Q: What does rev-vdW-DF2 give for SiH3SiH* → SiH3* + SiH* on Si-terminated CoSi2(111) (remark: not checked against measurements)?
A: The ΔEr (each adsorbed species calculated separately) is -0.66 eV.

Task: estimate the ωB97M-V//r²SCAN+rVV10 result for the reaction Sr(acnac)* + F* → Sr vacancy + SrF(acnac)(g) (acnac = 4-iminopent-2-en-2-olate) at a top Sr atom (originally bonded to 7 F) on SrF2(111) (1.29 nm² surface cell) (remark: not checked against measurements).
Answer: etch product desorption energy 5.92 eV

Q: What does PBEsol on HSE06 geometries give for a fluorine dopant on a nitrogen site neighboring a gallium vacancy in hexagonal GaN (+2 charge state, S = 3/2, symmetry close to Cs) (remark: a state with opposed spins is lower; the ground state is unsure)?
A: The net unpaired spin on all fluorine atoms combined is 0.01 electrons, the net unpaired spin on all gallium atoms combined is 0.02 electrons and the net unpaired spin on all nitrogen atoms combined is 2.98 electrons.

Q: What does one-shot HSE06 on r²SCAN+rVV10 orbitals and geometries give for a free-standing (111) film of 3 cation layers cut from polar orthorhombic (Pca21) ZrO2 (polar axis c, with 4 H2O taken up on each face per 46 Å² cell) (remark: the same calculation in r2SCAN+rVV10 missed its lab check; includes the effect of the field from its faces' net charge)?
A: The adsorption energy per H2O relative to the bare film (negative if favorable) is -0.969 eV.

Q: What does r²SCAN give for Pt on Al's site in α-Al2O3 in R-3c (charge -3, atom: O with 3 Al at 1.78 to 1.88 Å, 1 Pt at 1.96 Å and 1 O at 2.23 Å, 2.0 Å from the defect)?
A: The ground-state q_Bader(O) is -1.51 e and the defect-induced change in the Bader charge on oxygen is 0.16 e.

Task: estimate the ωB97M-V//PBE0-D3(BJ) result for gaseous ReI (remark: a ground state's spin is unsure).
Answer: energy of the quintet relative to the septet 2.2 kJ/mol

Q: What does ωB97M-V//ωB97X-D3(BJ) give for the reaction SOF4⁺(g) → SF4⁺(g) + O(g) (remark: not checked against measurements)?
A: The fragmentation energy at 0 K is 3.17 eV.

Task: estimate the r²SCAN result for an O atom (bonded to 1 Ga and 2 Zn; 3.01 Å from the defect) at interstitial H (charge -1; as H on metal; nearest metals Ga at 1.6 Å, In at 2.1 Å, Zn at 2.6 Å, Zn at 3.2 Å and Zn at 3.3 Å) in InGaZnO4 (amorphous, quench rate = 3 K/ps) (remark: not checked against measurements; a learned potential made the glass; usually not the lowest form at this charge; includes a lasting rearrangement of the glass; without the cell's charged background, about 0.2 eV higher per unit of positive charge; with the core hole its sign may differ).
Answer: initial-state chemical shift of the O 1s binding energy from its mean in the defect-free film -0.24 eV and initial-state O 1s core-level shift (CLS) from the same atom's binding energy in the pristine structure 0.05 eV

Q: What does LAK + Boltzmann transport with a constant relaxation time give for ZrPtAl in P-62m (r2SCAN structure) (remark: the same calculation in r2SCAN missed its lab check on Hall coefficients for a constant mean free path; so anisotropic that a polycrystal's value can lie far from the mean)?
A: The low-field Hall coefficient R0 for H ∥ a at T = 295 K is 5.86 ×10⁻¹⁰ m³/C, the RH (ordinary, B → 0, B ∥ c, T = 295 K, negative if electron-like) is 14.9 ×10⁻¹⁰ m³/C and the direction-averaged ordinary low-field Hall coefficient RH at 295 K (negative for electrons) is 8.87 ×10⁻¹⁰ m³/C.

Task: estimate the ωB97M-V/SMD//B3LYP-D4 result for aqueous Si–N hydrolysis of the Si(NH2)2F-NHSiH3 cluster model of SiN_x with water as the attacking species (in pure water, 3 extra waters treated explicitly, associative pathway other than the most favorable one found) (remark: this method missed its lab check; the vibrations don't confirm a saddle; ωB97M-V's Si-N barriers are far below those from measured etch rates).
Answer: Gibbs energy of activation at 25 °C taken as the largest increase from the reactants or any preceding minimum 64.3 kJ/mol

Q: What does transition-state theory on rev-vdW-DF2//r²SCAN+rVV10 give for butanal adsorbed on Cu2O(100) with 5.6 bridging OH/nm² (model of native copper oxide) (supercell area 1.43 nm², p_gas = 10 Pa) (remark: not checked against measurements)?
A: The log10 of the equilibrium fractional coverage by the intact molecule at 250 °C, ignoring reactions is -7.4.

Q: What does PBEsol + Landauer transport give for N at the Σ75 (3 -4 0)/(2 -11 10) 52.2° asymmetric GB in CsCl-type NiAl (energetically lowest configuration sampled, 3.25 solute atoms per square nanometre) (remark: the same calculation in r2SCAN missed its lab check on pure metals' clean boundaries; may depend on the cell's size; may not be converged)?
A: The resistance-area product is 0.953 fΩ m², the average electron reflection coefficient, incident from the (3 -4 0) grain is 49.4 %, the average electron reflection coefficient, incident from the (2 -11 10) grain is 49.8 % and the Landauer conductance per unit cross-sectional area is 0.5208 ×10¹⁵ S/m².

Task: estimate the transition-state theory with Eckart tunneling on PBE0-D3(BJ)//ωB97X-D3(BJ) result for the reaction of MoO2Cl2 with CH3OH to form MoO2(CH3O)Cl and HCl in the gas phase (remark: the same calculation in ωB97M-V missed its lab check on rates).
Answer: log₁₀ of the rate coefficient in cm³ molecule⁻¹ s⁻¹ at 100 °C in the high-pressure limit -17.9, log₁₀ of the rate coefficient in cm³ molecule⁻¹ s⁻¹ at 200 °C in the high-pressure limit -17.2, log₁₀ of the rate coefficient in cm³ molecule⁻¹ s⁻¹ at 300 °C in the high-pressure limit -16.6 and log₁₀ of the rate coefficient in cm³ molecule⁻¹ s⁻¹ at 400 °C in the high-pressure limit -16.2

Q: What does B2GP-PLYP-D3(BJ)//ωB97X-D3(BJ) give for the gas-phase EI fragmentation CrCl3 + e⁻ → [CrCl2]⁺ + Cl + 2e⁻ (remark: not checked against measurements)?
A: The thermochemical threshold at 0 K is 12.52 eV.

Task: estimate the RPBE//rev-vdW-DF2 result for the surface dissociation step CH3O* + * → CH3* + O* on Co/Si-terminated CoSi(100).
Answer: reaction barrier measured from the adsorbed reactant 1.57 eV

Task: estimate the HSE06 on r²SCAN geometries result for substitutional Ni on the Si site at the 30° Shockley partial dislocation in Si in Fd-3m, cubic (Burgers vector 1/6⟨112⟩, line along ⟨110⟩, glide plane (111), core structure: glide set, with its core atoms paired along the line, one defect per 15.4 Å of line) (remark: the same calculation in r2SCAN missed its lab check).
Answer: binding energy to the dislocation (positive = attractive) for a mid-gap Fermi level, charge state 0 at the core and -1 in the bulk 1.18 eV, binding energy to the dislocation in charge state 0 (positive = attractive) 1.18 eV and binding energy to the dislocation in charge state -1 (positive = attractive) 1.15 eV

Q: What does r²SCAN+rVV10 give for wurtzite-type AlN with magnesium substituted on 8.33% and hafnium on 8.33% of the cation sites ((0001) epitaxial film, -1% biaxial strain, alloy modeled by one Al40Mg4Hf4N48 SQS)?
A: The effective coordination number around N is 3.9 and the average first-shell bond length of N is 1.905 Å.

Task: estimate the ωB97M-V//r²SCAN+rVV10 result for dimethylbis(methylcyclopentadienyl)hafnium adsorbed on a full inhibitor layer of acetic acid (bound by AcOH + OH* → C2H3O2* + H2O; 3.4 per nm²) on amorphous SiO2 with 4.1 OH per nm² (1.45 nm² cell) (remark: not checked against measurements; one patch of a glass that a learned potential made; the slab has a lower form).
Answer: non-dissociative adsorption energy (negative if bound) -0.98 eV

Q: What does HSE06 on r²SCAN geometries give for an O atom (bonded to 4 In; 3.67 Å from the defect) at an O vacancy (charge 0; the missing O was bonded to 1 In and 2 Ga; nearest metals Ga at 1.6 Å, In at 1.7 Å, Ga at 2.4 Å, Zn at 2.6 Å and In at 3.4 Å) in amorphous In-Ga-Zn-O (In:Ga:Zn = 3:1:1) (remark: such values missed their lab check; a learned potential made the glass)?
A: The ¹⁷O quadrupole coupling constant (C_Q) is -1.77 MHz.

Task: estimate the r²SCAN+rVV10//rev-vdW-DF2 result for CH3NCCH* → CH3N* + CHC* on Al-terminated RuAl(100) (remark: not checked against measurements).
Answer: ΔEr (each adsorbed species calculated separately) 0.82 eV

Task: estimate the r²SCAN + T-matrix and Boltzmann transport result for Cl on P's site in zinc-blende AlP in F-43m (charge +2, no free-carrier scattering, 1e20 defects/cm³) (remark: this method missed its lab check on dopants that give free carriers; the defect's scattering is probably a little low).
Answer: phonon thermal conductivity kph at 300 K for a Casimir length of 20 nm 11.6 W/m-K, phonon thermal conductivity kph at 300 K for a Casimir length of 100 nm 23.7 W/m-K and phonon thermal conductivity kph at 300 K for a Casimir length of 1000 nm 37.0 W/m-K

Q: What does scalar-relativistic ωB97M-V give for a pair of neutral In and Xe atoms in vacuum (lowest-energy state found, zero impact parameter, as a function of c.m. collision energy) (remark: not checked against measurements)?
A: The distance of closest approach r0 at E = 1 eV is 2.649 Å, the distance of closest approach r0 at E = 3 eV is 2.319 Å, the distance of closest approach r0 at E = 10 eV is 1.948 Å, the distance of closest approach r0 at E = 30 eV is 1.615 Å, the distance of closest approach r0 at E = 100 eV is 1.274 Å and the distance of closest approach r0 at E = 300 eV is 1.008 Å.

Task: estimate the transition-state theory on r²SCAN+rVV10 result for the reaction Hf(NEtMe)4 → C12H31HfN4* + H* (by C-H scission; Hf(NEtMe)4 = tetrakis(ethylmethylamido)hafnium) at a full inhibitor layer of bis(dimethylamino)dimethylsilane (bound by SiMe2(NMe2)2 → SiC6H17N2* + ½ H2; 1.9 per nm²) on clean Ru(0001) (supercell area 1.57 nm², p_gas = 10 Pa) (remark: not checked against measurements; the inhibitors move aside, over an unknown barrier; with estimated vibrations).
Answer: Arrhenius parameter Ea for the rate constant from the adsorbed state at 250 °C 1.02 eV, log10(A / s⁻¹) for the reaction from the adsorbed state at 250 °C 9.7, log10 of the surface reaction rate constant relative to the adsorbed state, k in s⁻¹, T = 250 °C -0.1, common logarithm of the rate coefficient for the reverse process (per second) at 250 °C 5.3 and log10 γ (γ = reaction probability per collision) at 250 °C -13.6

Task: estimate the LC-ωPBE-D3(BJ)/SMD//B3LYP-D4 result for the aqueous cleavage of the Ge-H bond of GeH(GeH3)2-H (a cluster model of germanium) by HO2⁻ (keeping its O-O bond) (reactants plus 3 explicit H2O, etchant conc. 1 M, direct non-adduct route) (remark: this method missed its lab check).
Answer: Gibbs free energy of the reactant complex relative to the separated reactants at 25 °C 15.5 kJ/mol, Gibbs energy of the activated complex minus that of the isolated reactants at 25 °C (Ge–O formation and Ge–H rupture with transfer of hydrogen) 136.8 kJ/mol and G_rel of the product complex (25 °C, reference: infinitely separated reactants) 24.0 kJ/mol